- Bi4V2O11 in P-1, #2, W_V center, 1 in every 4 substituted: DFT-LDA (remark: doubtful: differences from other cells or methods may come from unequal k-meshes, smearings or other settings) largest spin moment on one atom 0.702 μB
- lanthanum(III) tungstate in C2/c, #15, Ru_W center (4-fold site), 1 in every 6 substituted: HSE06 hybrid DFT (remark: doubtful) largest spin moment on one atom 0.918 μB
- Mg2ZnNiF8 in P-1, #2: HSE06 hybrid DFT largest spin moment on one atom 1.797 μB
- Sn2TiO4 in P42/mbc, #135, Ta_Ti center, 1 in every 4 substituted: r2SCAN meta-GGA largest spin moment on one atom 0.472 μB
- Zn3NiO4 in Cmmm: OFR2 (remark: not the ground state) largest spin moment on one atom 1.574 μB
- MnS6F2 in C2/m, sheet, 2 layers: HSE06+D3 (remark: not the ground state) largest spin moment on one atom 4.616 μB
- copper sulphate in P21/m, #11, sheet, 2-layer slab: HSE06+D3(BJ) (remark: not the ground state) largest spin moment on one atom 0.752 μB
- Np4O4IBr3 in I4mm, #107: rev-vdW-DF2 largest spin moment on one atom 3.909 μB
- MnAuO3 in P21/m: r2SCAN+rVV10 (remark: not the ground state) largest spin moment on one atom 3.374 μB
- rutile nickel difluoride in P42/mnm, #136: DFT-LDA largest spin moment on one atom 1.564 μB [expt.: ordered moment = 2 μB (rutile, for Ni)]
- Mg2ZnCoF8 in P-1: DFT-LDA largest spin moment on one atom 2.536 μB
- GdMnGe2O7 in Cmme, #67: TASK largest spin moment on one atom 6.754 μB
- ScBi2S4Br in C2/m, neutral Bi vacancy, 48-atom cell: DFT-LDA (remark: doubtful: differences from other cells or methods may come from unequal k-meshes, smearings or other settings) largest spin moment on one atom 0.203 μB
- NiTl2OsO6 in Fm-3m, #225: r2SCAN+rVV10 (remark: not the ground state) largest spin moment on one atom 1.735 μB
- alpha-Cu3V2O8 in P-1: vdW-DF-cx largest spin moment on one atom 0.486 μB
- γ-dimagnesium silicate, Lu_Mg center, 1 in every 8 substituted: r2SCAN+D3(BJ) (remark: doubtful: differences from other cells or methods may come from unequal k-meshes, smearings or other settings) largest spin moment on one atom 0.192 μB
- Rb2VF2Cl4 in C2/m: r2SCAN meta-GGA largest spin moment on one atom 0.799 μB
- Rb2TiF5 in Immm, #71: r2SCAN+D3(BJ) largest spin moment on one atom 0.781 μB
- La2ScFeO6 in P-1, #2: DFT (PBEsol) (remark: not the ground state) largest spin moment on one atom 3.885 μB
- TiV3O8 in Pm, #6: r2SCAN meta-GGA largest spin moment on one atom 0.839 μB
- AgCu4F8 in C2/m, #12: DFT-LDA largest spin moment on one atom 0.533 μB
- HfTi2VO8 in Cm, #8: PBEsol+U largest spin moment on one atom 1.017 μB
- KMnF3, (100) film, about 9 Å thick, with H for the outermost F: HSE06 hybrid DFT largest spin moment on one atom 4.443 μB
- Cu3O2F2 in P21/c, #14: DFT (PBEsol) (remark: doubtful: the run may have ended in a false, metastable or unconverged electronic or spin state) largest spin moment on one atom 0.457 μB